According to PBEsol, CsUZrTe5 (space group Pmma) has a longest distance from Zr to its first shell of neighbours of 3.099 Å.

At the PBEsol level, Sc3S (space group R-3c) shows a formation energy of -0.91 eV per atom.

At the SevenNet-0 (machine-learned potential) level, W6NiGa (space group Pm-3) shows a longitudinal speed of sound in a polycrystal of 5.313 km/s, a transverse speed of sound in a polycrystal of 2.546 km/s and an elastic Debye temperature of 343.1 K.

According to PBEsol, AlIn2GaP3Sb (space group Pm) has a volume of 24.8 Å³ per atom.